1. Y2Zn2Te [R-3m]: DFT (r2SCAN) ρλ along the worst axis 29.1 ×10⁻¹⁶ Ω m²
2. BaRh2B2 [Fddd]: DFT (r2SCAN) ρλ along the worst axis 42.7 ×10⁻¹⁶ Ω m²
3. La3Fe7Al2 [R-3m]: DFT (r2SCAN) ρλ along the worst axis 33.3 ×10⁻¹⁶ Ω m²
4. Ba4SnP [P4/mmm]: DFT (r2SCAN) ρλ along the worst axis 96.2 ×10⁻¹⁶ Ω m², current spin polarization 84 %
5. CaLa5In4 [P4/mmm]: DFT (r2SCAN) ρλ along the worst axis 136 ×10⁻¹⁶ Ω m²
6. Pt2GaGe [Pmmn]: DFT (r2SCAN) ρλ along the worst axis 14.7 ×10⁻¹⁶ Ω m²
7. Sc3HfZr2 [Pmmn]: DFT (r2SCAN) ρλ along the worst axis 20.5 ×10⁻¹⁶ Ω m²
8. Zr8Sn2C3N3 [P-3m1]: DFT (r2SCAN) ρλ along the worst axis 38.1 ×10⁻¹⁶ Ω m²